First-principles data

| formula | system | functional | remark | ΔEf per adsorbate at 2.5 nm^-2 vs. Br2(g), mean [eV] |
|---|---|---|---|---|
| adsorbed layer of Br atoms on Mo(111) | 1.2 nm² cell | optB88-vdW//rev-vdW-DF2 | lies above a mixture of thinner and denser layers in rev-vdW-DF2 | -2.91 |